Calculations on Ti5Mn4Ru [P4/mmm] with BEEF-vdW yield an average DOS within approximately ±0.4 eV of the Fermi level of 1.171 states/eV per atom, a spin polarization near E_F of -16.53 % and a largest local spin magnetic moment μ_spin of 0.744 μB.

With r²SCAN-L, we obtain for a substitutional Re impurity at the Si site in C54 titanium disilicide (site fraction 1/24) an average DOS within approximately ±0.4 eV of the Fermi level of 0.408 states/eV per atom.

Calculations on neutral O at an interstitial site in SrMg4La [F-43m] (24-atom host supercell) with PBEsol yield an average DOS within approximately ±0.4 eV of the Fermi level of 0.791 states/eV per atom.

With r2SCAN, we obtain for a neutral vacant N site in Ti4AuSbN2 [P-6m2] (32-atom host supercell) an average DOS within approximately ±0.4 eV of the Fermi level of 0.673 states/eV per atom.

Calculations on neutral Ca on the Sb site in Ca2Pt3Sb [R-3m] (24-atom host supercell) with MS1 yield an average DOS within approximately ±0.4 eV of the Fermi level of 0.481 states/eV per atom.

Calculations on Sn substituting for Zn in Ir2Zn2Ga [P4/mbm] (1 in 12) with HSE12s yield an average DOS within approximately ±0.4 eV of the Fermi level of 0.214 states/eV per atom.

With r²SCAN+SOC, we obtain for Si substituting for Ga in InGeGaTe3 [P3m1] (1 in 4) (remark: doubtful) an average DOS within approximately ±0.4 eV of the Fermi level of 0.330 states/eV per atom.

Calculations on a substitutional Mg impurity at the Ge site in D019 Mn3Ge (site fraction 1/6) with PBEsol yield an average DOS within approximately ±0.4 eV of the Fermi level of 1.295 states/eV per atom, a spin polarization near E_F of 39.69 %, a net spin magnetisation per cell of 25.1 μB and a largest local spin magnetic moment μ_spin of 1.503 μB.

Calculations on a substitutional Ga impurity at the Zn site in ordered Mg2.5Zn0.5Ag [Pbam] (site fraction 1/4) with HSE12s yield an average DOS within approximately ±0.4 eV of the Fermi level of 0.253 states/eV per atom.

Calculations on a substitutional Se impurity at the P site in ordered Hf0.5Zr0.5As0.5P0.5 [P63mc] (site fraction 1/8) with r2SCAN yield an average DOS within approximately ±0.4 eV of the Fermi level of 0.280 states/eV per atom.

With LDA, we obtain for Ni3Au [I4/mmm] an average DOS within approximately ±0.4 eV of the Fermi level of 1.564 states/eV per atom, a spin polarization near E_F of -51.05 % and a largest local spin magnetic moment μ_spin of 0.479 μB.

With r²SCAN+D3(BJ), we obtain for Hg substituting for Au (site 2 of 5) in Au12Ag3Al [P4/mmm] (1 in 24) an average DOS within approximately ±0.4 eV of the Fermi level of 0.277 states/eV per atom.

With r2SCAN, we obtain for a neutral vacant Bi site in Ti5InBi2 [C2/c] (32-atom host supercell) an average DOS within approximately ±0.4 eV of the Fermi level of 0.978 states/eV per atom.

Calculations on a substitutional Re impurity at the Ti site in MoSi2-type Ti2Pd (site fraction 1/18) with r2SCAN yield an average DOS within approximately ±0.4 eV of the Fermi level of 0.782 states/eV per atom.

Calculations on Ba2PdAu3Zn4 [P-4m2] with PBEsol yield an average DOS within approximately ±0.4 eV of the Fermi level of 0.463 states/eV per atom.

With r²SCAN+rVV10, we obtain for a substitutional Pb impurity at the Ga site in L12 Fe3Ga (site fraction 1/8) an average DOS within approximately ±0.4 eV of the Fermi level of 0.443 states/eV per atom, a spin polarization near E_F of -36.78 %, a net spin magnetisation per cell of 58.9 μB and a largest local spin magnetic moment μ_spin of 2.628 μB.